Calculated properties

ordered InBr0.5Cl0.5 in Amm2, no. 38 by HSE → theoretical least direct gap 1.69 eV, theoretical band gap with spin-orbit coupling 1.23 eV
ZnInNS in Pca21, no. 29 by HSE → theoretical least direct gap 1.73 eV, theoretical band gap with spin-orbit coupling 1.72 eV
Rb4Ge9 in I4mm, no. 107 by HSE → theoretical least direct gap 1.77 eV
Tl7Ca2Cd12Te9F17 in P-4m2, no. 115 by HSE → theoretical least direct gap 1.90 eV, theoretical band gap with spin-orbit coupling 1.61 eV
ScInTeO6 in P321, no. 150 by HSE → theoretical least direct gap 4.79 eV
PbHg3CdZn4Sn3O16 in P1, no. 1, NM calculation by r²SCAN → theoretical least direct gap 0.58 eV
CuBC4N4 in P-43m, no. 215 by HSE → theoretical least direct gap 4.98 eV
Cd6OS5 in P-4m2, no. 115 by HSE → theoretical least direct gap 1.85 eV, theoretical band gap with spin-orbit coupling 1.83 eV
CuSi2N3 in Cmc21, no. 36 by HSE → theoretical least direct gap 3.82 eV
CaCdHf2O6 in P21/m, no. 11 by HSE → theoretical least direct gap 5.04 eV, theoretical band gap with spin-orbit coupling 5.00 eV
PbGeO4 in Pbcn, no. 60 by HSE → theoretical least direct gap 1.35 eV, theoretical band gap with spin-orbit coupling 1.27 eV
orthorhombic perovskite CaHfO3 by HSE → theoretical least direct gap 6.15 eV, theoretical band gap with spin-orbit coupling 6.09 eV